ZrCl4 on the bare nickel (100) surface, molecularly adsorbed at 1.04 per nm² | r²SCAN+rVV10 | shortest bond from adsorbate Zr to surface Ni: 2.18 Å | shortest bond from adsorbate Cl to surface Ni: 2.37 Å | largest change in Zr-Cl bond length on adsorption: 0.251 Å